PBEsol predicts that nickel-site carbon in Ni2SiO4 spinel (substitution level 1/16) has an energy of substitution of 4.78 eV.